| compound | symmetry | system | functional | defect formation enthalpy ΔH_f [eV] |
|---|---|---|---|---|
| TiMoS3Se | P3m1 | neutral Se-on-S antisite (site 2 of 3), 24-atom cell, from the pure elements | r2SCAN+D3(BJ) | 0.4 |